ZrTi3S8 in R-3m, rhombohedral (pressurized to 6 GPa) was studied in optB88-vdW (remark: doubtful), where its lowest optical phonon at the zone centre (negative if imaginary) equals 64.21 cm⁻¹.
Within DFT-r2SCAN, Hf3ZrTi2Au3Cu3 in Cmm2, orthorhombic (-1.2% strain applied along the [001] axis) is found to have a lowest optical phonon at the zone centre (negative if imaginary) of 52.72 cm⁻¹.
HgZn5S3Te3 in P3m1 was studied in DFT-r2SCAN, where its lowest optical phonon at the zone centre (negative if imaginary) equals 15.63 cm⁻¹.
Within DFT-r2SCAN, L12 FePd3 in Pm-3m, cubic (ε_biax = +3% in the (110) plane) is found to have a lowest optical phonon at the zone centre (negative if imaginary) of 105.4 cm⁻¹.
In2TeS4 in C2/m was studied in MACE-MPA-0+D3(BJ) (machine-learned potential), where its lowest optical phonon at the zone centre (negative if imaginary) equals 26.81 cm⁻¹.
Within DFT-PBEsol, AlB4N4P in R3m, rhombohedral is found to have a lowest optical phonon at the zone centre (negative if imaginary) of 156.7 cm⁻¹.
Mg4ZnSe5 in R-3m, rhombohedral was studied in DFT-PBEsol, where its lowest optical phonon at the zone centre (negative if imaginary) equals 46.69 cm⁻¹, its mean electronic relative permittivity equals 7.625 and its long-wavelength refractive index (mean over directions) equals 2.761.
Within r2SCAN+D3(BJ)-ATM, BiGaO3 in Cm, monoclinic (pressurized to 3 GPa) is found to have a lowest optical phonon at the zone centre (negative if imaginary) of 73.90 cm⁻¹, a mean electronic relative permittivity of 5.239 and a long-wavelength refractive index (mean over directions) of 2.289.
Within rev-vdW-DF2, HfAuAl in F-43m is found to have a lowest optical phonon at the zone centre (negative if imaginary) of 160.3 cm⁻¹.
Within DFT-r2SCAN, BeCu2SnTe4 in I-4, tetragonal (-1.6% strain applied along the [100] axis) is found to have a lowest optical phonon at the zone centre (negative if imaginary) of 59.24 cm⁻¹.
Y3Al2InN6 in C2/m was studied in DFT-r2SCAN, where its lowest optical phonon at the zone centre (negative if imaginary) equals -320.7 cm⁻¹, its mean electronic relative permittivity equals 7.483 and its long-wavelength refractive index (mean over directions) equals 2.736.
InAlN2 in P3m1, trigonal (pressurized to 6 GPa) was studied in DFT-r2SCAN, where its lowest optical phonon at the zone centre (negative if imaginary) equals 147.4 cm⁻¹, its mean lattice thermal conductivity at 300 K equals 106.5 W/(m K), its lattice thermal conductivity across the c axis at 300 K equals 117.6 W/(m K) and its mean lattice thermal conductivity at 300 K with a single isotope of each element equals 107.8 W/(m K).
L12 ZrIr3 in Pm-3m, cubic was studied in DFT (LDA), where its lowest optical phonon at the zone centre (negative if imaginary) equals 144.6 cm⁻¹.
SrAg5 in F-43m, cubic was studied in DFT-HSE06, where its lowest optical phonon at the zone centre (negative if imaginary) equals 48.15 cm⁻¹.
Within DFT-HSE06, WFeCoSi in F-43m is found to have a lowest optical phonon at the zone centre (negative if imaginary) of 186.8 cm⁻¹.
Li3YSc2S3Te3 in P31m, trigonal (+1.6% biaxial strain parallel to (10-10), zero out-of-plane strain) was studied in DFT-HSE06, where its lowest optical phonon at the zone centre (negative if imaginary) equals 68.91 cm⁻¹.
Within DFT-PBEsol, CsBrF2 in R-3m, rhombohedral (ε_biax = +0.75% in the (0001) plane) is found to have a lowest optical phonon at the zone centre (negative if imaginary) of 60.34 cm⁻¹, a mean electronic relative permittivity of 2.738, a long-wavelength refractive index (mean over directions) of 1.655 and a birefringence (extraordinary less ordinary index) of 0.230.
Within DFT-PBEsol, InAl4N4As in R3m, rhombohedral is found to have a lowest optical phonon at the zone centre (negative if imaginary) of 61.35 cm⁻¹.
Co2SbAsS2 in P21 (+1% uniaxial strain along [001]) was studied in PET-OMat-S+D3(BJ) (machine-learned potential), where its lowest optical phonon at the zone centre (negative if imaginary) equals 119.2 cm⁻¹.
Within PET-MAD-S 1.6 (machine-learned potential), PbCdSTe in R3m, rhombohedral is found to have a lowest optical phonon at the zone centre (negative if imaginary) of 38.88 cm⁻¹.
Within DFT-PBEsol, Mg2HfRh4In in P4/mmm, tetragonal is found to have a lowest optical phonon at the zone centre (negative if imaginary) of 104.6 cm⁻¹, a resistivity from phonons at 300 K (in the basal plane) of 6.339 μΩ cm, a resistivity from phonons at 300 K (along c) of 5.347 μΩ cm, an electron-phonon coupling constant λ of 0.077 and an electrons' mean free path at 300 K of 43.37 nm.
Sc3Bi2S in Immm was studied in DFT (LDA), where its lowest optical phonon at the zone centre (negative if imaginary) equals 50.28 cm⁻¹.
Li2GeTe3 in Imm2, orthorhombic was studied in DFT-HSE06, where its lowest optical phonon at the zone centre (negative if imaginary) equals 30.88 cm⁻¹.
Within DFT (LDA), BaPbSe2 in P4/mmm, tetragonal is found to have a lowest optical phonon at the zone centre (negative if imaginary) of -57.19 cm⁻¹.